DFT results

Task: estimate the r²SCAN result for InAlO₃ in No. 194.
Answer: bulk elastic modulus 208 GPa

Q: What does r²SCAN give for LaPt₂Al in No. 62?
A: The 5d orbital population per La atom (occupied states) is 2.0, the band center ε_5d − E_F of occupied La states is -3.15 eV, the 4f orbital population per La atom (occupied states) is 0.2, the band center ε_4f − E_F of occupied La states is -2.46 eV, the 5d orbital population per Pt atom (occupied states) is 9.0 and the band center ε_5d − E_F of occupied Pt states is -3.54 eV.